DFT results

InGaZnO4 (amorphous, quench rate = 270 K/ps), O atom (neighbours Ga at 1.82 Å (which has 3 O), Ga at 1.95 Å (5 O), In at 2.12 Å (5 O); 2.63 Å from the defect) at an O vacancy holding two H (charge 0; as two H on metals; the missing O was bonded to 2 Ga and 1 Zn; nearest metals Zn at 1.8 Å, Ga at 2.0 Å, Ga at 2.2 Å, In at 3.6 Å and Zn at 3.7 Å) by r²SCAN (remark: such values missed their lab check; a learned potential made the glass; includes a lasting rearrangement of the glass) → ¹⁷O QCC (C_Q) 3.93 MHz, electric field gradient asymmetry parameter 0.62